DFT results

Calculations on O on Cl's site in Cs2NaErCl6 (space group Fm-3m) with r2SCAN+rVV10 with HSE06 band edges (remark: 4f levels left out) yield a transition level above valence band (+1/0) of 1.71 eV, a transition level below conduction band (+1/0) of 5.01 eV, a transition level above valence band (0/-1) of 2.38 eV and a transition level below conduction band (0/-1) of 4.34 eV.